Simulation summary

| compound | symmetry | functional | mean electron effective mass [m_e] |
|---|---|---|---|
| Mo3Y2O12 | P-421m, #113 | r²SCAN | 2.00 |
| Ca2MnCr2O8·2H2O | P-1, #2 | r2SCAN+U | 13.00 |
| SrAgTlF6 | P42nm, #102 | r²SCAN | 0.65 |
| Rb2BaPt2C8N8 | P4/mmm, #123 | r²SCAN | 0.51 |
| ScUSe4 | P2/m | r2SCAN+rVV10 | 4.70 |
| MoSrKCl6 | P-31c, #163 | r2SCAN+U+rVV10 | 21.00 |
| InY2O4Br | Cmcm, #63 | r²SCAN | 0.43 |
| BaB4S7 | Pmn21, #31 | r²SCAN | 0.68 |
| LaAgTe2 | P21/c | r2SCAN+rVV10 | 0.39 |
| Dy2O2S | P-3m1, #164 | r²SCAN | 0.67 |
| CaVAs2O8 | C2/m, #12 | r2SCAN+U | 7.10 |
| C13H19NO | Cc, #9 | r2SCAN+rVV10 | 1.90 |
| PaTlSiO5 | C2/c, #15 | r²SCAN | 41.00 |
| PtSnS | Pca21 | r²SCAN | 0.24 |
| C18H8N4O2 | C2/m | r2SCAN+rVV10 | 2.40 |
| Sc3LaS6 | P21/m, #11 | r²SCAN | 0.81 |